Simulation summary

crystal	method	remark	result
trigonal lanthanum oxide (011̄1)/bismuth oxide (010) heterojunction	r²SCAN+rVV10 with HSE06 band edges	-	valence-band edge of the film above that of the substrate -0.668 eV; conduction-band edge of the film above that of the substrate 1.55 eV
Ti₂AlN(0001)/GeAsSe(001)	r²SCAN+rVV10	-	shortest nearest-neighbour distance across the interface 2.43 Å; interfacial dipole -0.0479 eV
C2/c SrAl4O7(100) on Pm-3m CsCl(100)	r²SCAN+rVV10	-	work of separation per unit area 0.563 J m-2; shortest nearest-neighbour distance across the interface 2.50 Å; interfacial dipole 1.67 eV
Im-3m Ta(110) on P-3m1 Pd3P2S8(0001)	r²SCAN+rVV10 with HSE06 band edges	this method failed a lab check: a barrier's change between two metals on one substrate	electron injection barrier 1.04 eV; hole injection barrier 1.49 eV